Calculated properties

glassy InGaZnO₄, O atom (bonded to 2 In, 1 Ga and 1 Zn; 2.78 Å from the defect) at interstitial H (charge -1; as a hydroxyl; nearest metals Ga at 2.4 Å, Zn at 2.7 Å, In at 2.7 Å, Ga at 2.9 Å and Ga at 3.0 Å)
functional: HSE06 on r2SCAN geometries
remark: such values missed their lab check; a learned potential made the glass; metals trap two of the electrons, and in HSE06 such forms are almost never as stable as charge +1; includes a lasting rearrangement of the glass
¹⁷O quadrupolar coupling constant C_Q: -1.83 MHz

a-SiO₂ with an OH site density of 4.1 sites/nm², ZrCl4 adsorbed on a full inhibitor layer of (dimethylamino)trimethylsilane (bound by SiMe3(NMe2) + H* → SiC3H9* + C2H7N; 2.8 per nm²), less one molecule per cell,, 1.45 nm² cell, gas at 10 Pa
functional: transition-state theory on ωB97M-V//r2SCAN+rVV10
remark: not checked against measurements; one patch of a glass that a learned potential made; the slab has a lower form; with estimated vibrations
log10 of the equilibrium fractional coverage by the intact molecule at 250 °C, ignoring reactions: -2.8